| crystal | case | functional | remark | log10 of the uptake rate on Ru(0001) over that on bare HfO2 (250 °C) |
|---|---|---|---|---|
| bare Ru(0001) vs. bare amorphous HfO₂ | initial uptake of bis(cyclopentadienyl)ruthenium with no inhibitor, precursor partial pressure 10 Pa | transition-state theory on r2SCAN+rVV10 (no better than guessing on published processes) | this method missed its lab check on sticking probabilities; first steps on ideal surfaces, not a film's selectivity; one patch of a glass that a learned potential made; this approach missed its lab check on selectivity; uptake on Ru(0001) may be too high; uptake on bare HfO2 is rough | 10.1 |